DFT results

[r2SCAN+rVV10//rev-vdW-DF2] HI on O-precovered Mo(110) (10.7 O/nm²), A = 1.12 nm² (remark: the same calculation in rev-vdW-DF2 missed its lab check on clean surfaces; an adsorbed state may be short-lived; the layer has a lower arrangement that the search missed): adsorption energy relative to that on the clean surface (positive = destabilized) = 0.09 eV
[rev-vdW-DF2] CH₃CH(CH₃)OH* on PhEt-covered Ru(0001) (1.3 PhEt nm⁻²), 1.59 nm² cell, PhEt: ethylbenzene (remark: this method missed its lab check on clean surfaces; the clean surface's cell may differ in width): adsorption energy relative to that on the clean surface (positive = destabilized) = 0.13 eV